compound	symmetry	case	theory	E_surf [J/m^2]
NaLiSb2Se4	Cm	(010) surface, 5.7 Å film	PET-OMat-S (machine-learned potential)	0.1
In4GaPAs4	R3m	(11-20)-oriented surface, 6.3 Å thick layer	SevenNet-l3i5 (machine-learned potential)	0.5